Task: estimate the optB86b-vdW on r²SCAN geometries result for Pd solute in nickel monoaluminide (Pm3̄m, No. 221) (rich limits set by the pure elements or spontaneous vacancies, ignoring other compounds) (remark: the same calculation in r2SCAN missed its lab check; this route is in doubt).
Answer: activation energy for Ni-vacancy-mediated diffusion at equilibrium under Ni-rich conditions, referenced to the most stable site 3.78 eV, Ni-rich equilibrium activation enthalpy of diffusion via V_Al, with its most stable site as the zero of energy 2.66 eV, Al-rich equilibrium activation enthalpy of diffusion via V_Ni, with its most stable site as the zero of energy 2.43 eV and activation energy for Al-vacancy-mediated diffusion at equilibrium under Al-rich conditions, referenced to the most stable site 5.57 eV